Computed values

When Zn2GeSe4 in I-42m, #121 is calculated with HSE06, the calculated smallest direct gap is 2.55 eV. When a neutral missing titanium atom in TiRuGe in Ima2, #46 is calculated with r2SCAN, the change in net magnetic moment per vacancy is 0.00 μB. When B2 LaMg in Pm-3m is calculated with r2SCAN+rVV10, the net spin moment is 0.00 μ_B/atom. When Co47PdGa16 in Fmm2, #42 is calculated with r2SCAN, the formation energy is -0.02 eV/atom. We ran r2SCAN+rVV10 on wurtzite cadmium monosulfide and found that its hydrogenic donor ionization energy ED is 30.5 meV, its effective Bohr radius of a hydrogenic donor is 27.0 Å and its effective static dielectric constant seen by a point charge is 8.7. When NpNi2Si2 in I4/mmm, #139 is calculated with r2SCAN, the ρ is 9.06 g cm⁻³, the energy above the lowest-energy combination of other phases is 17 meV/atom, the cohesive energy is 5.32 eV/atom and the density of states at the Fermi level is 0.83 per eV per atom. We ran r2SCAN on chalcopyrite lithium selenoindate and found that its ε∞ (r2SCAN) is 5.37. We ran r2SCAN on Y4Ga2N in I4/mmm, #139 and found that its shear modulus is 42 GPa and its modulus of elasticity is 107 GPa. We ran r2SCAN on Sc8NiCu2 in C2/m, #12 and found that its ρ is 4.10 g cm⁻³, its energy above the lowest-energy combination of other phases is 19 meV/atom, its cohesive energy is 4.25 eV/atom and its density of states at the Fermi level is 0.57 per eV per atom. When the (100) surface of MgGaAlS4 in I-4, #82 is calculated with r2SCAN, the IP is 6.59 eV. When Ba16TiSn7O32 in C2/m is calculated with r2SCANh, the formation energy is -2.70 eV/atom. When Lu2FeAl3 in R-3m is calculated with r2SCAN, the net spin moment is 0.42 μ_B/atom. When Sn3GeO8 in Immm, #71 is calculated with HSE06 with spin-orbit coupling where it matters, at 300 K, the n-type DOS effective mass md* at the HSE06 level is 0.24 m_e. When Sr3FeRhO6 in R-3c is calculated with r2SCAN (remark: the magnetic order is undecided), the net spin moment is 0.45 μ_B/atom. We ran r2SCAN on Na3AuO in Pm-3m, #221 and found that its ρ is 5.00 g cm⁻³ and its cohesive energy is 2.82 eV/atom. We ran r2SCAN+rVV10 on La5BiTe4 in I4/mmm, #139 and found that its mean atomic volume is 34.2 Å^3/atom. We ran r2SCAN on Y5Fe2Te2 in Cmcm, #63 and found that its formation energy is -0.70 eV/atom. We ran r2SCAN on ZrNiZn5 in P4/mmm, #123 and found that its formation energy is -0.25 eV/atom. We ran r2SCAN+rVV10 on the (100) surface of Sc5W2C7 in Cmmm, #65 and found that its specific surface energy is 2.30 J/m2. When the (120) surface of Te2SeO7 in Pmn21 is calculated with r2SCAN+D4, the specific surface energy is 0.41 J/m2. When LaPd6Sn4 in P-6m2, #187 is calculated with r2SCAN, the mean atomic volume is 19.5 Å^3/atom. We ran r2SCAN+rVV10 on KFeC6O6N3·4H2O in P2/c, #13 and found that its ρ is 2.14 g cm⁻³, its energy above the lowest-energy combination of other phases is 112 meV/atom and its cohesive energy is 4.87 eV/atom. We ran RPBE on the (010) surface of Ti3CSe in Cmcm, #63 and found that its E_ads(H) from RPBE is -0.96 eV. We ran r2SCAN on the (001) surface of Sr3AlAs3 in Cmce, #64 and found that its IP is 3.56 eV.